Calculated properties

Formula, Symmetry, System, Functional, Four-phonon scattering fraction for heat-carrying modes at 600 K from the Boltzmann transport equation with r2SCAN+U [%], "Phonon mean free path at 50% cumulative lattice thermal conductivity at 600 K (BTE, r2SCAN+U) [nm]"
chrysoberyl-type BeCr2O4, -, temperature: 600, r²SCAN+U, 3.9, 48.3
CmVO4, P21/c, temperature: 600, r²SCAN+U, 16.8, 5.1
Ra2U2O7, Imma, temperature: 600, r²SCAN+U, 19.0, 1.5
magnesium vanadium oxide MgVO3, P-1, temperature: 600, r²SCAN+U, 8.5, 14.6